{"compound": "Co3Ni3Pt2", "space_group": "P4mm", "method": "rev-vdW-DF2", "average DOS within approximately ±0.2 eV of the Fermi level [states/eV per atom]": 1.202, "spin polarization near the Fermi level [%]": -58.22, "max. atomic spin moment m_s [μ_B]": 1.766}
{"compound": "CeNi4Si", "space_group": "Cmmm", "system": "+1.5% biaxial strain in the (001) plane", "method": "DFT-PBE", "remark": "doubtful", "average DOS within approximately ±0.2 eV of the Fermi level [states/eV per atom]": 1.091}
{"compound": "BrNaSiSr2", "space_group": "P4mm", "method": "DFT-PBEsol", "average DOS within approximately ±0.2 eV of the Fermi level [states/eV per atom]": 0.184}
{"compound": "orthorhombic platinum silicide", "space_group": "Pnma", "system": "+3% biaxial strain in the (100) plane", "method": "DFT-PBEsol", "average DOS within approximately ±0.2 eV of the Fermi level [states/eV per atom]": 0.261, "E_strain [meV per atom]": 24.67, "mean biaxial stress (tension positive) [GPa]": 8.745}
{"compound": "WVS2Se2", "system": "sheet, on the lattice of WMoS2Se2", "method": "DFT-PBE", "average DOS within approximately ±0.2 eV of the Fermi level [states/eV per atom]": 0.342, "spin polarization near the Fermi level [%]": 6.23, "max. atomic spin moment m_s [μ_B]": 0.475}
{"compound": "Sc6CdB2Sb", "space_group": "P4/mmm", "system": "+2.4% uniaxial strain along [001]", "method": "DFT-PBE", "average DOS within approximately ±0.2 eV of the Fermi level [states/eV per atom]": 0.676}
{"compound": "Nb3VB4", "space_group": "Pm", "method": "DFT-PBE", "average DOS within approximately ±0.2 eV of the Fermi level [states/eV per atom]": 0.251}
{"compound": "Al3NiPt", "space_group": "P3m1", "system": "-0.5% biaxial strain in the (11-20) plane", "method": "DFT-PBEsol", "average DOS within approximately ±0.2 eV of the Fermi level [states/eV per atom]": 0.209, "E_strain [meV per atom]": 0.706, "mean biaxial stress (tension positive) [GPa]": -1.520}
{"compound": "β′-AgZn", "space_group": "Pm-3m", "method": "DFT (LDA)", "average DOS within approximately ±0.2 eV of the Fermi level [states/eV per atom]": 0.245, "mean Fermi speed [10⁵ m/s]": 15.05}
{"compound": "La2O6RuTi", "space_group": "P4/mmm", "method": "PW91", "average DOS within approximately ±0.2 eV of the Fermi level [states/eV per atom]": 0.250}
{"compound": "tetragonal tungsten disilicide", "system": "-1% biaxial strain in the (001) plane", "method": "DFT-PBEsol", "average DOS within approximately ±0.2 eV of the Fermi level [states/eV per atom]": 0.088, "E_strain [meV per atom]": 4.764, "mean biaxial stress (tension positive) [GPa]": -5.671}
{"compound": "ZrRu3C", "space_group": "Pm-3m", "system": "at 4 GPa", "method": "DFT-PBEsol", "average DOS within approximately ±0.2 eV of the Fermi level [states/eV per atom]": 0.285}
{"compound": "S3SbW", "space_group": "P3m1", "method": "DFT (LDA)", "average DOS within approximately ±0.2 eV of the Fermi level [states/eV per atom]": 0.571}
{"compound": "CsCl-type CuY", "method": "DFT (LDA)", "average DOS within approximately ±0.2 eV of the Fermi level [states/eV per atom]": 0.578, "mean Fermi speed [10⁵ m/s]": 5.896}
{"compound": "In2GaSbAs2", "space_group": "P3m1", "system": "+1.6% uniaxial strain along [0001]", "method": "DFT-PBEsol", "average DOS within approximately ±0.2 eV of the Fermi level [states/eV per atom]": 0.092, "E_strain [meV per atom]": 1.946, "tension-positive uniaxial stress [GPa]": 1.348}
{"compound": "CGe3", "space_group": "P3m1", "system": "+0.8% biaxial strain in the (0001) plane", "method": "DFT-PBE", "average DOS within approximately ±0.2 eV of the Fermi level [states/eV per atom]": 0.180, "E_strain [meV per atom]": 1.130, "mean biaxial stress (tension positive) [GPa]": 1.415}
{"compound": "dinickel germanide", "space_group": "P6_3/mmc", "system": "at 5 GPa", "method": "DFT-PBE", "average DOS within approximately ±0.2 eV of the Fermi level [states/eV per atom]": 0.610}
{"compound": "D0a NbNi3", "system": "+1.2% biaxial strain in the (010) plane", "method": "revTPSS", "average DOS within approximately ±0.2 eV of the Fermi level [states/eV per atom]": 0.652}
{"compound": "PdPtSi2", "space_group": "Pmn2_1", "system": "+2.4% biaxial strain in the (100) plane, other dimensions held", "method": "DFT-PBEsol", "average DOS within approximately ±0.2 eV of the Fermi level [states/eV per atom]": 0.254, "E_strain [meV per atom]": 19.41, "mean biaxial stress (tension positive) [GPa]": 8.497}
{"compound": "Al4Eu", "space_group": "I4/mmm", "method": "DFT-PBEsol", "average DOS within approximately ±0.2 eV of the Fermi level [states/eV per atom]": 0.396, "max. atomic spin moment m_s [μ_B]": 6.745}
{"compound": "Cu2LuSi2", "space_group": "I4/mmm", "method": "DFT (LDA)", "average DOS within approximately ±0.2 eV of the Fermi level [states/eV per atom]": 0.201}
{"compound": "Ag2Au3Cu2Sn2", "space_group": "P3m1", "method": "DFT-PBE", "average DOS within approximately ±0.2 eV of the Fermi level [states/eV per atom]": 0.260}
{"compound": "AsAuClIn", "space_group": "Pmn2_1", "method": "PBE+D3(BJ)", "average DOS within approximately ±0.2 eV of the Fermi level [states/eV per atom]": 0.213}
{"compound": "SSeSn", "space_group": "P6_3mc", "system": "on the lattice of MoSSe", "method": "DFT-PBEsol", "remark": "doubtful", "average DOS within approximately ±0.2 eV of the Fermi level [states/eV per atom]": 0.531}